Simulation summary

Within PET-OMat-S (machine-learned potential), cubic CoSnF6 in Fm-3m is found to have a G_VRH of 32.29 GPa, an isotropic Young's modulus in the Voigt–Reuss–Hill (VRH) scheme of 84.96 GPa, an elastic constant C11 of 177.7 GPa, an elastic constant C12 of 26.18 GPa, an elastic constant C44 of 16.69 GPa and a Hill-averaged Poisson ratio of 0.315.